With DFT-PBEsol, we obtain for FeBi2 (Pnnm) (remark: doubtful: it relaxed to a cell whose proportions differ from the given one's by over 8%) an E_f of 0.22 eV per atom. With DFT-PBEsol, we obtain for LiYTe2 (P3m1) an electron band mass of 0.57 m₀. With DFT-PBEsol, we obtain for Cs2SrCdCl6 (Fm-3m) ((110) in-plane biaxial strain of -0.8%) an atomic volume of 31.2 Å^3/atom. With rVV10, we obtain for Al2TeS4 (C2/m) a lowest q = 0 optical phonon frequency ν_opt (minus sign if imaginary) of 55.65 cm^-1.